Calculated properties

When tetragonal DyTl₂In (No. 123) is calculated with r2SCAN meta-GGA, the ρ is 11.10 g/cm^3, the energy relative to competing phases is 13 meV/atom and the density of states at the Fermi energy is 0.52 per eV per atom.
We ran HSE06 hybrid DFT on AgCdI3 (R-3) and found that its calculated lowest direct bandgap is 2.91 eV, its ρ is 5.19 g/cm^3 and its energy relative to competing phases is 42 meV/atom.
When monoclinic Zr₂HCl₄ (No. 6) is calculated with optB86b-vdW, the formation energy per atom is -1.61 eV per atom.
We ran r2SCAN meta-GGA on tetragonal CaPt₄Si₄ (No. 87) and found that its magnetic moment per atom is 0.00 μB per atom.
When rhombohedral InSiTe₃ (No. 148) (gap: HSE06, wavelength: 589, thickness: 50) is calculated with r2SCAN+rVV10 with independent particles and HSE06's gap, the independent-particle electronic dielectric constant is 10.88.
When KAuTe (Cmcm) (temperature: 600, doping: 20) is calculated with a constant relaxation time in r2SCAN, the n-type Seebeck coefficient S (CRTA, n = 10²⁰ cm⁻³, T = 600 K) is -141 μV K⁻¹ and the Seebeck coefficient at 600 K and a hole concentration of 10²⁰ cm⁻³ in the constant relaxation time approximation is 252 μV K⁻¹.
We ran r2SCAN meta-GGA on LaCdSb2 (P4/nmm) and found that its formation energy per atom is -0.76 eV per atom.
We ran HSE06 hybrid DFT on tetragonal CrTeI (No. 109) and found that its calculated lowest direct bandgap is 1.39 eV.
When orthorhombic SrIn₂ (No. 74) is calculated with r2SCAN meta-GGA, the r2SCAN electron-phonon resistivity at 300 K in the lowest-resistivity direction is 28.79 μΩ-cm, the resistivity anisotropy ρ_max/ρ_min (r2SCAN) is 2.24, the phonon-limited resistivity at 77 K from the Ziman formula (r2SCAN) is 8.73 μΩ-cm, the temperature coefficient of resistivity (TCR) due to electron-phonon scattering at 300 K, calculated with r2SCAN is 0.343 % per K, the τ_Drude (300 K, r2SCAN) is 13.6 fs and the ħω_p (r²SCAN) is 2.95 eV.
When tetragonal CaCu₂Si₂ (No. 139) (pair: Cu Si) is calculated with PET-MAD, in a cluster expansion on structures that the potential relaxed and DFT didn't, the critical temperature for disordering predicted by a machine-learned interatomic potential's cluster expansion is 2696 K, the proportion of antisites at 1000 K predicted by a cluster expansion of machine learning interatomic potential energies is 0.0 % and the ordering energy from an MLIP-based cluster expansion is 166 meV/atom.
We ran r2SCAN meta-GGA on triclinic Cd₂B₅O₉I·H₂O (No. 1) and found that its formation energy per atom is -2.02 eV per atom.
We ran r2SCAN meta-GGA on hexagonal KI (No. 194) and found that its magnetic moment per atom is 0.00 μB per atom.
We ran r2SCAN meta-GGA on Ga2Al5Ge3Sb6 (Imm2) and found that its formation energy per atom is -0.13 eV per atom.
When rhombohedral NaNbO₃ (No. 161) is calculated with r2SCAN meta-GGA (remark: without LO-TO splitting), the highest phonon wavenumber at q = 0 (without LO–TO splitting) is 916 cm-1.
We ran linear response in PBEsol on tetragonal AuPbBi (No. 107) and found that its λep is 1.27.
When tetragonal KSn₂Ta₃O₁₀ (No. 123) is calculated with DD-r2SCANH with spin-orbit coupling, the bandgap difference (lowest direct − fundamental, DD-r2SCANH) is 1.22 eV.